Computed values

Crystal	Case	Theory	Remark	Result
β-trisilicon tetranitride	substitutional Y on the Si site, charge 0, spin 1/2, about Cs symmetry, nucleus: Si with 4 N at 1.71 to 1.75 Å, 1.73 Å from the atom with the most spin	DD-PBE0 on HSE06 geometries	-	net spin on the atom (in its Voronoi cell) -0.001 electrons
Si(GeH3)(OH)2–H species in the aqueous phase	before any attack on the bond shown by the dash	ωB97M-V/SMD//B3LYP-D4	-	Si-H Wiberg bond order (bond to the leaving group) 0.89; intrinsic atomic orbital charge on the central Si 1.28 e; intrinsic atomic orbital charge on the leaving H -0.18 e; HOMO energy -9.667 eV; LUMO energy (may be a diffuse state) 0.887 eV
reaction Al(hfac)* → Al* + hfac* on Ru(0001)	hfac: hexafluoroacetylacetonate	optB88-vdW//rev-vdW-DF2	this method puts whole depositions too far uphill	reaction energy (each species adsorbed separately) 1.15 eV
interface between N-terminated rocksalt TiN(111) and fcc Ir(111)	listed from the bottom up, matched at 13:16 surface cells, strained by up to 0.4%, each crystal's close-packed rows turned from the last one's by 14°	LAK + Landauer transport	the same calculation in r2SCAN missed its lab check on sharp joins of pure metals; an idealized interface	specific resistance 1.75 fΩ m²; mean electron reflection probability (incident from the lower TiN) 68.6 %; mean electron reflection probability (incident from the upper Ir) 77.5 %; Landauer conductance per area 0.4168 ×10¹⁵ S/m²